crystal & symmetry & method & result \\
\hline
FeIrRhGe & F$\bar{4}$3m & DFT-PBEsol & enthalpy of formation -0.1 eV atom⁻¹ \\
PdNi$_{3}$Si$_{2}$ & P4mm & DFT-r2SCAN & ρ$_{0λ}$ along c 31.40 10⁻¹⁶ Ω m² \\